| crystal | symmetry | theory | result |
|---|---|---|---|
| tetragonal La2NiPt3Si4 | P-4m2, #115 | DFT-r2SCAN | mean atomic volume 17.9 A^3/atom |
| orthorhombic Nb4NiC2 | Cmcm, #63 | DFT-r2SCAN | imaginary part of the dielectric constant due to interband transitions at 0.5 eV 87; imaginary part of the dielectric constant due to interband transitions at 0.75 eV 55; imaginary part of the dielectric constant due to interband transitions at 1 eV 44; imaginary part of the dielectric constant due to interband transitions at 1.25 eV 29; imaginary part of the dielectric constant due to interband transitions at 1.5 eV 25; imaginary part of the dielectric constant due to interband transitions at 2 eV 22 |